Simulation summary

Calculations on orthorhombic SeTi (space group Pnma) (-3.6% biaxial strain in (001), no Poisson relaxation) with GAM yield a D(E) averaged from about 0.2 eV below to about 0.2 eV above EF of 0.475 states/eV per atom, an E_strain of 35.95 meV per atom and a direction-averaged in-plane stress σip (positive for tension) of -8.761 GPa.
With HSE06 hybrid DFT, we obtain for cubic TlY3 (space group Pm-3m) (+1.5% biaxial strain in (111), no Poisson relaxation) a D(E) averaged from about 0.2 eV below to about 0.2 eV above EF of 1.389 states/eV per atom, a ⟨vF⟩ of 2.552 10⁵ m/s, an E_strain of 3.787 meV per atom and a direction-averaged in-plane stress σip (positive for tension) of 1.542 GPa.